First-principles data

formula; system; theory; remark; minimum bond distance r_min(Al–O) [angstrom]; longest Al-O bond distance [angstrom]
clean α-Al2O3(0001) slab; "surface Al atom (bonded to 5 O; 1.5 Å below the adsorbate-free surface's top heavy atom) beside intact adsorbed BCl3, at a coverage of 0.73/nm²"; r2SCAN+rVV10; "at best metastable, as a reacted form is lower; a bond of the surface opens"; 1.80; 1.90